Computed values

At the HSE06 level, GaF in #129 (without spin polarization) shows a ΔEf of -1.57 eV atom⁻¹.

At the r2SCAN level, the (0001) surface of Sr6TiRu3TaO18 in R3 shows a surface formation energy of 0.68 J m-2.